Calculated properties

formula	case	theory	result
wurtzite-structure AlN with 33.3% of its cation sites occupied by Gd	(0001) epitaxial film, biaxial strain of 0%, alloy modelled by one Al32Gd16N48 SQS, spatially uniform P reversal passing through hexagonal BN-like layers	DFT-LDA	Psp (half the switching charge along c) 108.8 μC/cm²
wurtzite AlN with Y on 8.33% of the cation sites	stress-free, one quasi-random Al44Y4N48 cell, uniform polarization reversal through the layered hexagonal structure	GGA-PBEsol	Psp (half the switching charge along c) 125.7 μC/cm²
wurtzite-structure AlN with 33.3% of its cation sites occupied by Sc	(0001) epitaxial film, biaxial strain of +3%, alloy modelled by one Al32Sc16N48 SQS, spatially uniform P reversal passing through hexagonal BN-like layers	r2SCAN+rVV10	Psp (half the switching charge along c) 85.9 μC/cm²; mean anion displacement relative to the cations 0.795 Å; path-averaged effective charge of an anion -3.15 e
wurtzite Al0.75Sc0.25N with Ga on 8.33% of the cation sites	(0001) film at +3% biaxial strain, one quasi-random Al32Sc12Ga4N48 cell, uniform polarization reversal through the layered hexagonal structure	GGA-PBEsol	Psp (half the switching charge along c) 96.0 μC/cm²